Ta3N5 (Cmcm), (001) surface, 15.4 Å film by DFT-LDA → electron affinity χ 3.76 eV
(10-10) Ca2NH surface (P-3m1, no. 164), 9.0 Å thin film by DFT (PBEsol) → electron affinity χ 1.28 eV
(11-20) trigonal Y2O2S surface, 3.8 Å thin film by HSE06@PBE → electron affinity χ 1.94 eV
As (Cmce, no. 64), nanosheet, 3 layers thick by DFT-LDA → electron affinity χ 4.41 eV
(11-20) Al2O3 surface (R-3, no. 148), 7.2 Å thin film by r2SCAN meta-GGA → electron affinity χ 3.21 eV; vs observed: Al2O3 (phase not stated): electron affinity = 1.92 eV
(11-20) hexagonal MgCsCl3 surface (P6_3/mmc, no. 194), 14.9 Å thin film by DFT (PBEsol) → electron affinity χ 1.63 eV
(110) zincblende SiGe surface, 9.8 Å film with H-terminated surfaces by HSEsol → electron affinity χ 3.28 eV
Sn2GeS2Se4 (Cm), sheet, 2 layers by HSE06@PBE (remark: doubtful) → electron affinity χ 5.23 eV
(11-20) Cs2O surface (R-3m, no. 166), 10.7 Å thin film by r2SCAN meta-GGA → electron affinity χ 1.22 eV; vs observed: Cs2O (R-3m): electron affinity = 0.6 eV (approximate)
2H-WSSe, nanosheet, 3 layers thick by PBE+D3(BJ) (remark: doubtful) → electron affinity χ 3.30 eV
(100) TiSiO4 surface (C2/m, no. 12), 4.4 Å thin film by DFT (PBEsol) → electron affinity χ 4.25 eV
SnGeS2 (Pmc2_1, no. 26), nanosheet, 1 ML by DFT-LDA (remark: doubtful) → electron affinity χ 3.43 eV
PtPdSe2S2 (P21/c), (001) surface, 5.6 Å film by DFT (PBEsol) → electron affinity χ 4.53 eV
(10-10) Ga2InP3 surface (P6_3mc, no. 186), 3.4 Å thin film by AM05 → electron affinity χ 3.17 eV
(110) zincblende GaSb surface, 6.6 Å thin film by PBE+D3(BJ) → electron affinity χ 4.46 eV; vs observed: electron affinity = 4.06 eV (single crystal, (110) face, photoelectric threshold minus gap)
Ga4In4SeS3Te4, nanosheet by HSE06@PBE (remark: doubtful) → electron affinity χ 3.59 eV